Mg<sub>5</sub>CdO<sub>6</sub> in P-3m1, no. 164, temperature: 900, bands: hse06, carriers: electrons, doping: 19
functional: AMSET without the carriers' screening of phonons (r²SCAN's bands fitted to HSE06's, with spin-orbit coupling)
AMSET-predicted Seebeck coefficient α at 900 K for 10¹⁹ cm⁻³ electron doping: -335 μV/K
(S²σ)_max (n-type, T = 900 K, AMSET): 1.2 μW/(cm K²)
AMSET power factor at 900 K and optimal electron doping along the most favourable axis: 1.8 μW/(cm K²)
ratio of the maximum n-type power factor along the best axis to the worst-axis power factor at the same carrier concentration (AMSET, 900 K): 248.7
peak n-type ZT at 900 K with an assumed lattice thermal conductivity: 0.10